First-principles data

Task: estimate the PBEsol result for NaBe4P3 (R-3m, rhombohedral).
Answer: elastic modulus C13 20.77 GPa, elastic modulus C33 117.8 GPa, elastic modulus C44 35.49 GPa, polycrystalline Poisson's ratio ν (Hill average) 0.207, longitudinal acoustic velocity (polycrystalline average) 7.890 km/s and vt (polycrystal) 4.795 km/s

Task: estimate the HSE12s result for ZnCd2HgS3Se (Pm, monoclinic).
Answer: θD from the mean sound velocity 221.6 K

Q: What does PBEsol give for TiWAlC (P-3m1, trigonal)?
A: The cell volume per atom is 13.2 Å³ per atom.

Q: What does PBEsol give for HfTaGaC (P-3m1, trigonal)?
A: The lowest optical-branch frequency at the BZ center (negative for an imaginary mode) is 58.33 cm⁻¹, the phonon resistivity ρph perpendicular to c at T = 300 K is 28.49 uOhm cm, the phonon contribution to the c-axis resistivity at 300 K is 38.57 uOhm cm, the electron-phonon mass enhancement parameter λ is 0.296 and the conduction-electron mean free path at 300 K is 8.445 nm.